Computed values

PBEsol gives the (100) surface of Co2NiSi6 in Immm (7.5 Å film) a work function of 5.08 eV.
LDA gives the (10-10) surface of InSc2N3 in P-3m1 (11.2 Å film) (remark: doubtful: it includes the strain energy of another functional's geometry) a surface energy of 2.98 J/m².
PBE+D3(BJ) gives a neutral O vacancy in seifertite (SiO2) in Pbcn (24-atom cell, Si-rich) a defect formation energy of 2.46 eV.
r2SCAN gives rhombohedral Au6AsPS6 in No. 146 (remark: doubtful: it includes the strain energy of another functional's geometry) an energy of formation of -0.11 eV per atom.